r2SCAN-L predicts that Al2Rh3W (space group #123) (remark: doubtful: it includes the strain energy of another functional's geometry) has an enthalpy of formation of -0.73 eV per atom.
r2SCAN+rVV10 gives PtBa6S5 (space group #12) an enthalpy of formation of -2.20 eV per atom.
SCAN+rVV10 gives HfZr2Rh3 (space group Immm) (remark: doubtful: it includes the strain energy of another functional's geometry) an enthalpy of formation of -1.01 eV per atom.
PET-OMat-S (machine-learned potential) predicts that Pt2FeZr5 (space group #55) has a B_0 of 123 GPa.
r²SCAN gives Co substituting for Al in AlN (space group F-43m) (3.7% Co) a M_tot per cell of 4 Bohr magnetons and a maximum spin magnetic moment on a single atom of 2.718 Bohr magnetons.
GAM predicts that a (100) slab of Sn2NiMg (space group #65) (9.2 Å film) has a work function Φ of 3.94 eV.
GAM gives TaNi3 (space group P63/mmc) an electronic density of states near the Fermi level (within about 0.4 eV) of 0.635 states/eV per atom.
r²SCAN gives Tl_Al (next to 2 Al and 10 Pt) in Al3Pt5 (space group #55) (1 in 12) an electronic density of states near the Fermi level (within about 0.4 eV) of 0.274 states/eV per atom.
HISS gives SnSb2Te4 (space group #166) a calculated widest gap in the density of states around E_F of 0.610 eV and a calculated E_LUMO − E_HOMO of 0.610 eV.
r²SCAN predicts that a (001) slab of BiLi9Sb2 (space group #71) (6.9 Å film) has a valence band maximum below the vacuum level of 4.10 eV.
LDA predicts that Ir2Ca3B (space group #15) has an electronic density of states near the Fermi level (within about 0.4 eV) of 0.455 states/eV per atom.
PBEsol gives K2BF6 (space group #8) an electronic density of states near the Fermi level (within about 0.2 eV) of 0.424 states/eV per atom.
r²SCAN predicts that Li substituting for Cu (next to 3 Cu and 3 Si) in Ca2Cu4SiGe (space group P-3m1) (1 in 16) has a lattice parameter along the a axis of 4.120 Å, a lattice constant c of 9.879 Å, an average nearest-neighbor distance at the 6-coordinate dopant site of 2.523 Å and a volumetric strain based on volume per atom of 0.446 %.
MS0 predicts that the (101) surface of LaRhGeO (space group P4/nmm) (11.1 Å film) has a work function Φ of 2.60 eV.
vdW-DF-cx predicts that a (10-10) slab of Cu3La2Si (space group #194) (4.8 Å film) (remark: doubtful: it includes the strain energy of another functional's geometry) has a surface energy per unit area of 1.46 J/m².
r²SCAN predicts that Va_S^{×} (next to 2 Pb and 4 Sn) in Sn2Pb2S3Te (space group #2) (32-atom cell, from the pure elements) has a formation energy E_f of 1.98 eV.
HSE06 predicts that Ta substituting for U in Ba2UMnO6 (space group Fm-3m) (1 in 4) has a calculated E_LUMO − E_HOMO of 0.513 eV, a M_tot per cell of 19 Bohr magnetons and a maximum spin magnetic moment on a single atom of 3.832 Bohr magnetons.
WC gives O substituting for Cl (6-fold site) in Tl5Cl3Br2 (space group C2/m) (16.7% O) a calculated widest gap in the density of states around E_F of 1.676 eV and a calculated E_LUMO − E_HOMO of 0.143 eV.
r2SCAN+SOC predicts that W_V^{×} (site 2 of 6) in MoWV14 (space group #65) (32-atom cell, from the pure elements) has a formation energy E_f of -0.07 eV.
r2SCAN+D3(BJ) predicts that a (001) slab of Sc5S2 (space group #15) (12.4 Å film) has an electronic density of states near the Fermi level (within about 0.2 eV) of 1.091 states/eV per atom.
DD-PBE0 predicts that Te substituting for P in Cs2PSe5 (space group P-1) (1 in 4) has a calculated E_LUMO − E_HOMO of 1.350 eV, a M_tot per cell of 1 Bohr magnetons and a maximum spin magnetic moment on a single atom of 0.286 Bohr magnetons.
PBEsol gives SnFe2Sr3O9 (space group #164) a polycrystalline shear wave velocity of 3.755 km s⁻¹ and a Debye temperature from elastic wave velocities of 544.6 K.
r²SCAN predicts that a (110) slab of Bi4Rh (space group #125) (13.3 Å film) has a surface energy per unit area of 0.44 J/m².
r2SCAN+D3(BJ) gives a sheet of As2Se3 (space group C2/m) (2 layers) a cleavage energy of 0.41 J/m².
PBEsol predicts that the (100) surface of CaAg2GeS4 (space group I222) (10.2 Å film) has a surface energy per unit area of 0.24 J/m².
r²SCAN predicts that P_Sb^{×} (site 2 of 5) in Al3In3PSb5 (space group #156) (36-atom cell) has a mean outward relaxation of the nearest neighbours around the defect of -0.218 Å and a maximum host-atom displacement of 0.227 Å.
PBEsol gives a (010) slab of AlGaS2Se (space group #8) (11.2 Å film) a valence band maximum below the vacuum level of 6.03 eV.
HSE06 predicts that Li_i^{×} in Tl5LaS4 (space group #2) (30-atom cell) has a calculated widest gap in the density of states around E_F of 1.082 eV and a calculated E_LUMO − E_HOMO of 0.000 eV.
OFR2 gives PbCd3Se3Te (space group Pmm2) a calculated widest gap in the density of states around E_F of 1.409 eV and a calculated E_LUMO − E_HOMO of 1.409 eV.
PBEsol gives a (010) slab of Cd2CaCs2S4 (space group #12) (4.2 Å film) a surface energy per unit area of 0.48 J/m².
SCAN predicts that Ge2SbAsF10 (space group P1) (remark: doubtful) has an average electron effective mass of 1.17 m_e.
HSE06+D3(BJ) gives Va_Pt^{×} (site 4 of 4) in Pt4S3Te5 (space group #156) (36-atom cell) an electronic density of states near the Fermi level (within about 0.4 eV) of 0.287 states/eV per atom.